According to r2SCAN+rVV10, the Na(110)/ZrB12(110) interface, coincidence cell 2 has an ideal work of separation of 1.80 J m⁻², a shortest interatomic distance across the interface of 2.59 Å and a work function difference (Na minus ZrB12) of -1.36 eV.
At the r2SCAN+rVV10 level, the rock-salt NbN(100)/ScVO4(110) interface (remark: this method failed a lab check: work of separation) shows an ideal work of separation of 1.61 J m⁻².
At the r2SCAN+rVV10 level, the Nb5B6(010)/Au(110) interface, coincidence cell 2 shows an ideal work of separation of 3.77 J m⁻², a shortest interatomic distance across the interface of 2.48 Å and a work function difference (Nb5B6 minus Au) of -0.750 eV.
At the r2SCAN+rVV10 level, the cubic ZnS(100)/SrMoO4(001) interface shows an ideal work of separation of 0.822 J m⁻², a shortest interatomic distance across the interface of 2.16 Å and an interface dipole potential of 1.02 eV.
According to r2SCAN+rVV10, the TaN(10−11) (ε-TaN type)–NiAl(110) interface has an ideal work of separation of 2.76 J m⁻², a work of adhesion (capped at twice the metal surface energy) of 2.76 J m⁻², a wetting angle θ of 67.7 ° and an interfacial distance of 1.55 Å.
According to r2SCAN+rVV10, the YH2(110)/TiO2(110) [P42/mnm] interface (remark: this method failed a lab check: work of separation) has an ideal work of separation of 1.80 J m⁻².
According to r2SCAN+rVV10, Pnma Ir3Si4(100) on Fm-3m Cu(100), fit 3 has an ideal work of separation of 3.12 J m⁻², a shortest interatomic distance across the interface of 2.16 Å and a work function difference (Ir3Si4 minus Cu) of -0.00487 eV.
At the r2SCAN+rVV10 level, the CaB2O4(101)/SrSe(100) interface shows an ideal work of separation of 0.586 J m⁻², a shortest interatomic distance across the interface of 2.57 Å and an interface dipole potential of -0.102 eV.
According to r2SCAN+rVV10, the LaMg3(110)/cubic TaN(100) interface, coincidence cell 2 has an ideal work of separation of 1.94 J m⁻², a shortest interatomic distance across the interface of 2.13 Å and a work function difference (LaMg3 minus TaN) of 0.622 eV.
According to r2SCAN+rVV10, the LiCl(100)/InNbO4(010) interface has an ideal work of separation of 0.945 J m⁻², a shortest interatomic distance across the interface of 1.95 Å and an interface dipole potential of -0.0885 eV.
According to r2SCAN+rVV10, the Lu2O3(110)/BeSe(110) interface has an ideal work of separation of 1.92 J m⁻², a shortest interatomic distance across the interface of 1.54 Å and an interface dipole potential of -3.00 eV.
According to r2SCAN+rVV10, the CaPdF6(01-12)/ZnO(11-20) interface has an ideal work of separation of 0.914 J m⁻², a shortest interatomic distance across the interface of 2.05 Å and an interface dipole potential of 0.765 eV.